First-principles data

We ran r²SCAN+D3(BJ) on ScB3N4 in P-4m2 (on the lattice of AlB3N4) and found that its theoretical band-gap energy is 0.59 eV. When CsRbTeSe in P3m1 is calculated with WC, the theoretical band-gap energy is 0.47 eV. When CuBiZrS₄ in Imma (at 2 GPa) is calculated with HSE, the theoretical band-gap energy is 0.87 eV. We ran HSEsol on Ti₃NbCN₃ in R3m and found that its theoretical band-gap energy is 0.00 eV.